crystal & space group & theory & remark & energy of mixing from AgGeSiP3 and AgGeSiAs3 in the Cm structure [meV/atom] \\
\hline
triclinic Ag1 As1 Ge1 P2 Si1 & #1 & optB86b-vdW & doubtful: it includes the strain energy of another functional's geometry & 5.654 \\